With DFT-PBEsol, we obtain for Na2ScCl5 in P4/mmm, No. 123 (remark: without LO-TO splitting) a highest optical phonon frequency at Γ of 383 cm-1.
With DFT-r2SCAN, we obtain for MgCd3S4 in Pmm2 a low-frequency dielectric constant of 8.2.
With MS-B86bl, we obtain for BaMg2SbBi in P3m1, No. 156 a formation energy of -0.72 eV/atom.
Calculations on Fr2CsK3Cl6 in C2/m, No. 12 with DFT-PBEsol yield a lowest zone-centre optic mode frequency (negative when imaginary) of 36.71 cm-1, an orientationally averaged electronic relative permittivity εr,∞ of 2.525 and a directionally averaged long-wavelength refractive index of 1.589.
With r2SCAN+rVV10, we obtain for Hf2NbSe2Te4 in P3m1, No. 156 a lowest zone-centre optic mode frequency (negative when imaginary) of 18.37 cm-1.
With DFT-r2SCAN, we obtain for Mo4VRu in P4/mmm (on the lattice of Nb4VRu) a ρ0λ along c of 17.32 10⁻¹⁶ Ω m².
With PET-OMAD-S (machine-learned potential), we obtain for Ag2GaAlO4 in Pmma a lowest zone-centre optic mode frequency (negative when imaginary) of 40.90 cm-1, a lattice thermal conductivity (κxx + κyy + κzz)/3 at 300 K of 19.94 W/m·K and an isotopically pure lattice thermal conductivity κ_pure at 300 K, averaged over x, y and z of 20.20 W/m·K.
Calculations on ordered In0.4Al0.6N in R-3m, No. 166 (under uniaxial strain of -1% in the [11-20] direction) with AM05 yield a computed band gap Eg of 2.21 eV.